ZnAg₂GeTe₄ [I4̄, #82] (temperature: 600, bands: hse06, doping: 20) was studied in Boltzmann transport at a constant relaxation time (r²SCAN's bands fitted to HSE06's, with spin-orbit coupling), where its CRTA Seebeck coefficient α at an n-type carrier density of 10²⁰ cm⁻³ and 600 K equals -136 μV K⁻¹, its electron conductivity effective mass m*_c (n = 10²⁰ cm⁻³, T = 600 K) equals 0.38 m_e, its complexity factor N_v*K* at an electron doping level of 10²⁰ cm⁻³ and T = 600 K equals 1.8, its maximum n-type power factor at 600 K (τ = 10 fs) equals 13.7 μW/(cm K²), its best-axis power factor S²σ at optimal electron doping at 600 K for a relaxation time of 10 fs equals 17.5 μW/(cm K²) and its ratio of the maximum n-type power factor along the best axis to the worst-axis power factor at the same carrier concentration and 600 K equals 3.8.

AlZn₂CuTe₄ [I4̄2m, #121] (temperature: 600, bands: hse06, doping: 20) was studied in Boltzmann transport at a constant relaxation time (r²SCAN's bands fitted to HSE06's, with spin-orbit coupling), where its CRTA Seebeck coefficient α at an n-type carrier density of 10²⁰ cm⁻³ and 600 K equals -168 μV K⁻¹, its electron conductivity effective mass m*_c (n = 10²⁰ cm⁻³, T = 600 K) equals 0.28 m_e, its complexity factor N_v*K* at an electron doping level of 10²⁰ cm⁻³ and T = 600 K equals 4.7, its maximum n-type power factor at 600 K (τ = 10 fs) equals 67.1 μW/(cm K²), its best-axis power factor S²σ at optimal electron doping at 600 K for a relaxation time of 10 fs equals 72.1 μW/(cm K²) and its ratio of the maximum n-type power factor along the best axis to the worst-axis power factor at the same carrier concentration and 600 K equals 1.3.